Simulation summary

r²SCAN+rVV10 predicts that a 4-atom Rh cluster on the hydroxylated m-HfO2 (-111) surface, with terminal and bridging OH coverages of 2.3 and 2.3 nm⁻² (remark: this method missed its lab check; reactions weren't searched for, so a lower one may exist) has an energy of a form that breaks surface bonds, relative to the lowest intact form of -0.24 eV.

DFT-PBEsol gives Nb_4 on β-Mo2N-structured tetragonal W2N(001), bare surface (remark: the surface is metastable, as it has a lower form; the same calculation in r2SCAN+rVV10 missed its lab check; reactions weren't searched for, so a lower one may exist) an energy of a form that breaks surface bonds, relative to the lowest intact form of -0.24 eV.

DFT-PBEsol predicts that a 3-atom Rh cluster on θ-TaN(0001) terminated by one monolayer of NH in the next N positions (remark: an idealized termination; the same calculation in r2SCAN+rVV10 missed its lab check; reactions weren't searched for, so a lower one may exist) has an energy of a form that breaks surface bonds, relative to the lowest intact form of 1.53 eV.

r²SCAN+rVV10 gives Fe_4 on single-layer MoTe2 (remark: this method missed its lab check; reactions weren't searched for, so a lower one may exist) an energy of a form that breaks surface bonds, relative to the lowest intact form of -4.21 eV.

r²SCAN+rVV10 gives a 3-atom Re cluster on Al(111) (remark: this method missed its lab check; reactions weren't searched for, so a lower one may exist) an energy of a form that breaks surface bonds, relative to the lowest intact form of -3.05 eV.

r²SCAN+rVV10 predicts that a 5-atom Mn cluster on Si(111), with one CH3 on each top Si atom (remark: this method missed its lab check; reactions weren't searched for, so a lower one may exist) has an energy of a form that breaks surface bonds, relative to the lowest intact form of -4.05 eV.

r²SCAN+rVV10 predicts that a cluster of 3 palladium atoms on the tungsten (110) surface with half a monolayer of oxygen ordered (2×1) in threefold hollow sites (remark: this method missed its lab check; reactions weren't searched for, so a lower one may exist) has an energy of a form that breaks surface bonds, relative to the lowest intact form of -0.29 eV.